DFT results

compound & space group & case & functional & result \\
\hline
Y$_2$SbTe & P4/mmm & - & GGA-PBEsol & electronic density of states near the Fermi level (within about 0.2 eV) 0.374 states/eV per atom; average Fermi velocity 7.220 10⁵ m/s; Voigt–Reuss–Hill shear modulus 37.71 GPa; Hill-averaged Young's modulus 95.48 GPa; elastic stiffness constant C$_{11}$ 115.0 GPa; elastic stiffness constant C$_{12}$ 73.74 GPa \\
VCu$_3$ & I4/mmm & constrained to the VNi$_3$ lattice & PBEsol+SOC & electronic density of states near the Fermi level (within about 0.2 eV) 1.061 states/eV per atom; highest spin moment of any atom 0.860 Bohr magnetons; maximum absolute local orbital moment 0.002 Bohr magnetons \\